Computed values

[DFT-PBEsol] MnAg5Al (P4/mmm): formation enthalpy = 0.18 eV atom⁻¹
[DFT-PBEsol] Cu2HgSnS4 (No. 39): formation enthalpy = -0.27 eV atom⁻¹
[AM05] CaNi2AlSi (No. 119) (remark: doubtful: it includes the strain energy of another functional's geometry): formation enthalpy = -0.43 eV atom⁻¹
[DFT-PBEsol] PuGa (No. 166) (remark: not the ground state): formation enthalpy = -0.29 eV atom⁻¹